Calculated properties

When the gas-phase reaction Ir(Me-amd)3 + H2O → Ir(OH)(Me-amd)2 + HMe-amd (Me-amd: N,N'-dimethylacetamidinato) is calculated with ωB97M-V//PBE0-D3(BJ) (remark: not checked against measurements), the ΔGr at 700 K and 1 bar is 89 kJ mol⁻¹.
We ran ωB97M-V//PBE0-D3(BJ) on the gas-phase reaction Cr(CO)5(NH3) → Cr(CO)4(NH3) + CO (remark: this method missed its lab check) and found that its ΔGr at 700 K and 1 bar is 21 kJ mol⁻¹.
When the gas-phase reaction Fe(CO)4(PF3) → Fe(CO)3(PF3) + CO is calculated with ωB97M-V//PBE0-D3(BJ) (remark: this method missed its lab check; unsure, as CCSD(T) disagrees), the ΔGr at 700 K and 1 bar is 11 kJ mol⁻¹.
When the gas-phase reaction CrCp2 + HF → CrCpF + CpH is calculated with ωB97M-V//PBE0-D3(BJ) (remark: not checked against measurements; unsure, as CCSD(T) disagrees; a ground state's spin is unsure), the ΔGr at 700 K and 1 bar is 2 kJ mol⁻¹.